| Formula | Space group | System | Theory | Remark | Result |
|---|---|---|---|---|---|
| ZrTi2C3 | I4/mmm | (110) surface, 8.9 Å film | LDA | - | density of states within about 0.2 eV of the Fermi level 0.193 states/eV per atom |
| Cr3N2 | R-3c | (0001) surface, 7.1 Å film | vdW-DF-C09 | - | work function 5.7 eV |
| monoclinic Cs₆AgAu₃I₂ | C2, no. 5 | - | WC | doubtful: it includes the strain energy of another functional's geometry | energy of formation -0.6 eV per atom |
| tetragonal Rb₂NbSeCl₅ | I4mm, no. 107 | - | r2SCAN | - | lattice constant a 7.141 Å; lattice constant c 10.31 Å |
| tetragonal ZrF₄ | I4₁/amd, no. 141 | Sb dopant on a Zr site (SbZr), site fraction 1/8 | PBEsol | - | net spin moment of the cell 1 μB; largest spin moment on one atom 0.242 μB |
| orthorhombic YPd₃Au₄ | Immm, no. 71 | - | HSE06 | - | theoretical band gap 0.0 eV |
| tetragonal Fe₄Ni₃Pt₃Cu₂ | I4/mmm, no. 139 | - | SevenNet-0 (machine-learned potential) | doubtful: it relaxed to a cell whose proportions differ from the given one's by over 8% | volume 13 Å³ per atom |
| monoclinic InGaSe₃ | C2/m, no. 12 | neutral Se vacancy (VSe) (2-fold site), 30-site supercell | HLE16 | - | theoretical widest gap near the Fermi level 0.744 eV; theoretical gap between filled and empty levels 0.744 eV |
| hexagonal Y₃NiIn₂Ga₃ | P6̄2m, no. 189 | (101̄0) facet, film thickness 18.4 Å | PBEsol | - | theoretical band gap 0.0 eV |
| tetragonal LaCuNiGe₂ | I4̄m2, no. 119 | (100) facet, film thickness 6.3 Å | SG4 | doubtful | density of states within about 0.2 eV of the Fermi level 0.680 states/eV per atom |
| orthorhombic Y₃GaSi₃ | Imm2, no. 44 | (100) facet, film thickness 9.7 Å | HISS | - | work function 3.8 eV |
| tetragonal Cs₂N₃Br | P4/mbm, no. 127 | - | PBEsol | - | elastic constant C33 27.94 GPa; elastic constant C44 7.86 GPa; Poisson's ratio (Hill average) 0.272; longitudinal speed of sound in a polycrystal 2.632 km/s; transverse speed of sound in a polycrystal 1.474 km/s; elastic Debye temperature 163.5 K |